{"formula": "AgNbO3", "sg": "P21/c", "experimental value": "AgNbO3 (phase not stated): band gap 2.7 eV", "xc": "DD-PBE0 on r2SCAN+rVV10 geometries", "theoretical band gap [eV]": 2.86}
{"formula": "tantalum mononitride", "sg": "P-6m2", "case": "suspended (0001)-oriented film, 0.72 nm in thickness,, 5 atomic layers, both faces Ta-terminated, with 6.7 Cl atoms/nm² adsorbed in an ordered layer on the top face", "xc": "DFT-r2SCAN", "height of Cl above the film's highest atom [Å]": 1.80, "shortest distance from adsorbed Cl to Ta [Å]": 2.50, "shortest distance from adsorbed Cl to Cl [Å]": 2.94}